DFT results

Q: What does r2SCAN+rVV10 give for BaBi₃ (space group Pm3̄m, no. 221)?
A: The E_f is -0.56 eV per atom.

Task: estimate the r2SCAN+rVV10 result for SrCu₂As₂ (space group I4/mmm, no. 139).
Answer: E_f -0.61 eV per atom